Calculated properties

At the DFT (PBEsol) level, LaPrAg2O5 (Cm) shows a total magnetic moment per atom of 0.14 μ_B/atom.

According to vdW-DF-cx, the (100) facet of CaFePN (P4/nmm, #129) (5.4 Å thick) has a total magnetic moment per atom of 0.30 μ_B/atom.

According to DFT (r2SCAN), the (001) facet of Ca3Co4Ga2 (C2/m, #12) (7.7 Å thick) has a total magnetic moment per atom of 0.68 μ_B/atom.

According to DFT (PBEsol), the (100) facet of EuFeO3 (Pnma, #62) (10.7 Å thick) (remark: not the ground state) has a total magnetic moment per atom of 1.95 μ_B/atom.